Computed values

Formula & Functional & Re-Cl distance (reacting bond in the first reactant) [Å] & Re-Cl Mayer bond order (reacting bond in the first reactant) & Hirshfeld charge on the Re in the first reactant [e] & H-N distance (reacting bond in the second reactant) [Å] & H-N Mayer bond order (reacting bond in the second reactant) \\
\hline
the gas-phase protolysis ReCl5 + (CH3)3CNH2 → Re((CH3)3CNH)Cl4 + HCl & ωB97X-D3(BJ) & 2.29 & 1.04 & 0.46 & 1.02 & 0.99 \\